Calculated properties

formula & case & method & remark & result \\
\hline
process Ti(NH3)F4(a) → Ti(NH2)(HF)F3(a) at the N/Ti-terminated TiN(100) surface & - & harmonic transition-state theory on r²SCAN+rVV10//rev-vdW-DF2 & the same calculation in rev-vdW-DF2 missed its lab check on barriers & log10 kf(200 °C) in s⁻¹ -3.5; log10 kf(300 °C) in s⁻¹ -0.7; log10 kf(400 °C) in s⁻¹ 1.3; log10 kb(300 °C) in s⁻¹, backward reaction 11.7 \\
reaction [TaCl(OH)4(H2O)](aq) ⇌ [TaOCl(OH)3(H2O)]⁻(aq) + H⁺(aq) & - & PBE0-D3(BJ)/SMD//B3LYP-D4 with 12 explicit outer waters & the same calculation in ωB97M-V/SMD missed its lab check; the method's mean absolute error on like measurements is 2.2 log units & pKa (25 °C) 2.6 \\
Zn at the Σ5 (001) twist grain boundary in fcc Cu & solute coverage of one atom per 0.64 nm² & r2SCAN meta-GGA & only its sign was checked against measurements & solute-induced change in the work of separation per solute atom in the Rice-Wang model, lowest-energy site on either fracture surface (negative = embrittling) -0.16 eV; ΔW_sep per unit area with the solute on its preferred fracture surface, at the most stable site -0.04 J/m2 \\
Ru(0001) with a quarter monolayer of atomic oxygen adsorbed at hcp hollows in a (2×2) arrangement & C atom (bonded to H, 2 C and Hf; one of 5 alike) of intact adsorbed HfCp(NMe2)3, θ = 0.99 nm⁻² & RPBE ΔSCF on r²SCAN+rVV10 geometries & its lab check passed, but had no case like this & carbon 1s electron binding energy below the Fermi level after calibration against a single experimental peak 284.56 eV \\
amorphous InGaZnO4 of low density (5.24 g/cm³) & O atom (bonded to 2 In and 2 Zn; 3.00 Å from the defect) at an O vacancy holding one H (charge -1; as H on metal; the missing O was bonded to 1 In, 1 Ga and 1 Zn; nearest metals In at 1.5 Å, Ga at 1.7 Å, Zn at 1.9 Å, Zn at 3.4 Å and Zn at 3.4 Å) & LAK on r²SCAN geometries & such values missed their lab check; a learned potential made the glass; metals trap two of the electrons, and in HSE06 such forms are almost never as stable as charge +1; the sign means little, as η is near 1 & ¹⁷O NMR quadrupolar coupling parameter C_Q 3.67 MHz \\
wurtzite AlN co-doped with Ca (4.17% of cation sites) and Ge (4.17% of cation sites) & 0 GPa, Al44Ca2Ge2N48 quasirandom supercell, single configuration & HSE06 hybrid DFT & this method missed its lab check & computed band-gap energy (counting any defect levels) 4.76 eV \\
sinoite (Si2N2O) & V_O center, charge -1, spin 1/2, about C1 symmetry, nucleus: N with 3 Si at 1.71 to 1.83 Å, 3.52 Å from the atom with the most spin & HSE06 hybrid DFT & - & integrated p spin density inside the atomic PAW sphere 0.017 electrons \\
AlN in the sodium chloride structure with Be occupying 6.25% of the cation positions and 2.08% of the N positions left vacant to balance the charge & 0 GPa, Al45Be3N47 quasirandom supercell, single configuration & r²SCAN+rVV10 & this method missed its lab check & energy relative to the wurtzite-type (B4) structure 280.5 meV per formula unit \\
Cr(CO)6 adsorbed on bare α-Al2O3(0001) & coverage 0.73 per nm², intact & ωB97M-V//r²SCAN+rVV10 & not checked against measurements & Ead (negative values indicate attraction to the surface) -1.28 eV \\
3C-SiC & P_Si–O_C pair, ground-state structure at each charge state q & DD-r²SCAN & the pair may not be bound; not checked against measurements & relaxation volume of the defect with charge +3, electron chemical potential at the VBM -1.7 Å3; relaxation volume at charge +3, Fermi level at the bottom of the conduction band -2.6 Å3; dΔE_f/dε for (001) in-plane biaxial strain (positive in tension), q = +3, εF = 0 at the VBM 34 meV/%; strain sensitivity of the defect formation energy under [110] uniaxial tensile stress, signed minimum over orientations (q = +3, Fermi level at VBM) -27 meV/%; maximum strain derivative of the defect formation energy over orientations, uniaxial tension along [110], charge state +3, Fermi level at the VBM 62 meV/% \\
SiO2(101) surface (α-cristobalite) bearing 4.9 OH/nm² as single silanols & reaction O-SiH2(NHtBu)* + NH3 → O-SiH2(NH2)* + tBuNH2 (co-reactant's ligand exchange; following O-H* + SiH2(NHtBu)2 → O-SiH2(NHtBu)* + tBuNH2; the grafted Si is bonded to one O of the surface), 1.63 nm² surface cell & RPBE//r²SCAN+rVV10 & not checked against measurements; the by-product is still bonded & ΔE_rxn from the separated reactants to the adsorbed products, prior to desorption 0.59 eV; product desorption energy -0.59 eV \\
As substituting for Si at the Σ13 (510)[001] symmetric tilt grain boundary in diamond-cubic Si & charge +1, GB area of 1.51 nm² per solute atom & DD-PBE0 & not checked against measurements; no finite-size charge correction & minimum segregation energy over all sites, relative to a substitutional site in bulk Si (negative if bound) -0.17 eV \\